DFT results

formula  symmetry  theory  computed band gap Eg [eV]
Na2SnTe2  Pnma  HSE06 hybrid DFT  1.4